{"formula": "Ga5RuSc", "sg": "P4/mmm, tetragonal", "case": "Hf-on-Sc substitution, sublattice concentration 1/4", "xc": "DFT-PBEsol", "electronic DOS in a window of about ±0.4 eV centered on the Fermi energy [states/eV per atom]": 0.358}
{"formula": "Au2Nb", "sg": "I4/mmm, tetragonal", "case": "Zr-on-Nb substitution, sublattice concentration 1/9", "xc": "vdW-DF2", "electronic DOS in a window of about ±0.4 eV centered on the Fermi energy [states/eV per atom]": 0.691}